DFT results

We ran a search for hops corrected in HSE06 (with a learned potential, which alone relaxed some or all structures) on Bi2O3 [Fd-3m] (ion: O, by: vacancy, charge: -2, directions: 1) and found that its migration barrier for O²⁻ by vacancies along the easiest path, by HSE06 is 0.29 eV.